Simulation summary

Within transition-state theory on optB88-vdW//r2SCAN+rVV10 (no better than guessing on published processes), the initial uptake of MoOCl4 with no inhibitor on bare Mo(110) versus amorphous Al2O3 with 7.2 F per nm² (precursor pressure of 10 Pa) (remark: r2SCAN+rVV10 missed its lab check on sticking probabilities; first steps on ideal surfaces, not a film's selectivity; one patch of a glass that a learned potential made; the limits are for a further step that takes 1 s or no time; the slab has a lower form; this approach missed its lab check on selectivity; uptake on Mo(110) may be too high) is found to have a lower limit of log10 of the uptake rate on Mo(110) over that on fluorinated Al2O3 (250 °C) of 0.3, a lower limit of log10 of the uptake rate on Mo(110) over that on fluorinated Al2O3 (400 °C) of 1.2, a lower limit of log10 of the uptake rate on Mo(110) over that on fluorinated Al2O3 (550 °C) of 1.9, a upper limit of log10 of the uptake rate on Mo(110) over that on fluorinated Al2O3 (250 °C) of 9.3, a upper limit of log10 of the uptake rate on Mo(110) over that on fluorinated Al2O3 (400 °C) of 11.4 and a upper limit of log10 of the uptake rate on Mo(110) over that on fluorinated Al2O3 (550 °C) of 12.7.